First-principles data

Ca2BiCl (R-3m) by optB88-vdW => formation energy per atom -1.54 eV atom⁻¹
tetragonal TaAuAg (P4/nmm) by PET-OMat-S (machine-learned potential) => formation energy per atom -0.08 eV atom⁻¹
orthorhombic ordered WSi0.75Ge1.25 (Imm2) by vdW-DF3-opt1 => formation energy per atom -0.08 eV atom⁻¹
monoclinic Ag2PtCuAl2 (C2) by HSE06 => formation energy per atom -0.37 eV atom⁻¹
CaY2Cu (P4/mmm) by SCAN => formation energy per atom -0.10 eV atom⁻¹
tetragonal ZrAl2Si (I-4m2) by MACE-MPA-0 (machine-learned potential) => formation energy per atom -0.44 eV atom⁻¹
tetragonal TiPtNiZn (I-4m2) by vdW-DF-cx => formation energy per atom -0.67 eV atom⁻¹
cubic perovskite yttrium orthoaluminate by LDA => formation energy per atom -3.61 eV atom⁻¹ [lab value: YAlO3 (perovskite, Pnma): formation enthalpy = -1813.4 kJ/mol (298 K)]
tetragonal Zr4NiCu (I422) by r2SCAN+rVV10 => formation energy per atom -0.21 eV atom⁻¹
rhombohedral Ta2AlC (R3m) by vdW-DF3-opt2 (remark: doubtful: it includes the strain energy of another functional's geometry) => formation energy per atom -0.56 eV atom⁻¹
hexagonal ScPtSn (P6_3mc) by HSE06 (remark: doubtful: it includes the strain energy of another functional's geometry) => formation energy per atom -1.11 eV atom⁻¹
monoclinic TlInBi2O8 (C2/m) by BEEF-vdW => formation energy per atom -0.80 eV atom⁻¹
tetragonal TaRh2Al (P4/mmm) by PET-OMat-S (machine-learned potential) => formation energy per atom -0.80 eV atom⁻¹
triclinic ZnCd5S4Te2 (P1) by r2SCAN => formation energy per atom -0.72 eV atom⁻¹
tetragonal K2YbCl4 (I4/mmm) by r2SCAN => formation energy per atom -2.37 eV atom⁻¹
tetragonal Zr2GaSb3 (P-4m2) by HSE06 => formation energy per atom -0.70 eV atom⁻¹